DFT results

| Compound | Space group | System | experiment | Theory | Remark | Result |
|---|---|---|---|---|---|---|
| Mn2SrSb2 | P-3m1 | Si_{Sb}, 1 of 12 replaced | - | GAM | doubtful | total magnetic moment per cell 0.111 μ_B; largest single-site spin moment (m_max) 4.183 μ_B |
| Mg7InCu2Ga2 | I222 | close pair | - | HSE06 | doubtful: it includes the strain energy of another functional's geometry | E_int of the pair (< 0 for attraction) 0.155 eV |
| Rh8Cr | I4/mmm | - | - | PBEsol | - | electronic density of states near the Fermi level (within about 0.4 eV) 1.063 states/eV per atom |
| SrPbHf2O6 | Imm2 | neutral O vacancy (site 2 of 3), 30-atom cell | - | ωB97X | doubtful | calculated maximum bandgap in the neighbourhood of the Fermi energy 6.501 eV |
| Zr2ScMg | P4mm | (110) facet, 8.9 Å thick film | - | HSE06 | - | E_vac − E_F 3.50 eV |
| HfSrP2 | R3m | (11-20) facet, 9.6 Å thick film | - | LDA | - | electronic density of states near the Fermi level (within about 0.2 eV) 0.231 states/eV per atom |
| Ir2YB2 | Fddd | (010) facet, 4.6 Å thick film | - | mTASK | - | electronic density of states near the Fermi level (within about 0.2 eV) 0.562 states/eV per atom |
| V2Ag2MgBaO8 | P-3 | Zr_{V}, 25% Zr substitution | - | HSE06 | - | calculated maximum bandgap in the neighbourhood of the Fermi energy 2.450 eV; calculated E_LUMO − E_HOMO 1.086 eV; total magnetic moment per cell 1 μ_B; largest single-site spin moment (m_max) 0.435 μ_B |
| Al3MnSc4 | P4/mmm | - | - | r2SCAN | - | calculated VBM–CBM gap 0.00 eV |
| SnMnTl2Te4 | I-42m | - | - | B3LYP | not the ground state | calculated maximum bandgap in the neighbourhood of the Fermi energy 1.466 eV; calculated E_LUMO − E_HOMO 1.466 eV; largest single-site spin moment (m_max) 4.431 μ_B |
| Cu4AuZr | F-43m | neutral Cu_{Zr}, 24-atom supercell | - | vdW-DF2 | - | electronic density of states near the Fermi level (within about 0.4 eV) 0.481 states/eV per atom |
| Ga4BAs4Sb | R3m | - | - | PBEsol | - | bulk modulus B 70 GPa |
| Ta2Mo | P-3m1 | (10-10) surface, 11.9 Å film | - | PBEsol | - | surface formation energy 3.06 J m⁻² |
| Al4P2AsSb | I-4 | neutral Vac_{P} (site 1 of 2), 40-atom supercell | - | r2SCAN | - | total magnetic moment per cell 0.995 μ_B; largest single-site spin moment (m_max) 0.037 μ_B |
| PbIn3Pd2 | Fmm2 | - | - | MACE-MPA-0 (machine-learned potential) | - | v_t (polycrystal) 1.494 km/s; Debye temperature (elastic) 178.9 K |
| SnS | P2_12_12_1 | - | SnS (orthorhombic, Pnma): smallest direct gap 1.3 eV (approximate) | PBEsol | - | calculated lowest direct bandgap 1.152 eV |